interstitial O in amorphous In2O3 | HSE06 (relaxed in HSE06) (remark: a learned potential made the glass; not checked against measurements, and a related check on crystals missed) | configurational standard deviation over sites of the effective U 0.39 eV